Calculated properties

Calculations on interstitial H in diamond-cubic Ge [Fd-3m] (at the measured lattice, charge 0, spin 1/2, about D3d symmetry, nucleus: Ge with 4 Ge at 2.43 to 2.45 Å, 5.92 Å from the atom with the most spin, mean of 6 alike) with hybrid DFT (HSE06) (remark: this charge is never the stable one; probably depends on the cell's size; the isotropic part lacks core polarization) yield an isotropic ⁷³Ge hyperfine constant of -19.1 MHz and a ⁷³Ge axial hyperfine parameter b (defined by A∥ = a + 2b) of -0.43 MHz.